We ran GGA-PBEsol on Cu2InGaS4 (space group I-4) (+5.4% shear strain between [001] and [110]) (remark: without LO-TO splitting) and found that its highest zone-center phonon frequency is 343 cm-1.

When Cu1 Ti3 (space group Pm-3n) (constrained to the Ti3Au lattice) is calculated with HSE06 hybrid DFT, the density of states within about 0.2 eV of the Fermi level is 0.761 states/eV per atom.